DFT results

chlorine-terminated silicon (111) surface with one Cl on each topmost atom, recoil ejection of Si from the surface, kick along the outward normal to the Si atom, which has 4 Si-Si bonds to the surface and lies 2.83 Å below the highest atom, 1.15 nm² cell at 0 K, one trajectory after a recoil of 14.1 eV
functional: r2SCAN molecular dynamics
silicon height increase Δh at 5.56 fs: 0.54 Å
silicon height increase Δh at 11.5 fs: 1.07 Å
silicon height increase Δh at 16.82 fs: 1.52 Å
silicon height increase Δh at 23.93 fs: 2.05 Å
silicon height increase Δh at 32.14 fs: 2.59 Å
silicon height increase Δh at 39.62 fs: 3.04 Å

α-cristobalite SiO2(101) with 4.9 single silanols per nm², then modified (OH replaced by Cl: 1.2 per nm²), recoil ejection of Si from the surface, kick along the outward normal to the Si atom, which has 4 Si-O bonds to the surface and lies 2.77 Å below the highest atom, 1.63 nm² cell at 0 K, one trajectory after a recoil of 30.48 eV
functional: r2SCAN molecular dynamics
silicon height increase Δh at 3.81 fs: 0.54 Å
silicon height increase Δh at 7.98 fs: 1.07 Å
silicon height increase Δh at 11.64 fs: 1.51 Å
silicon height increase Δh at 16.37 fs: 2.03 Å
silicon height increase Δh at 21.75 fs: 2.55 Å
silicon height increase Δh at 27.96 fs: 3.07 Å